Simulation summary

compound & functional & remark & reaction energy (electronic) [eV] & Gibbs free energy of reaction at 200 °C and 1 bar partial pressure of each gas [eV] & Gibbs free energy of reaction at 300 °C and 1 bar partial pressure of each gas [eV] & Gibbs free energy of reaction at 400 °C and 1 bar partial pressure of each gas [eV] \\
\hline
reaction W(C6H6)2(g) + 12 N2O(g) → W(s) + C6H6(g) + 6 CO2(g) + 3 H2(g) + 12 N2(g) & RPBE//rev-vdW-DF2 & this method missed its lab check, putting depositions too far uphill & -30.83 & -38.01 & -39.30 & -40.61 \\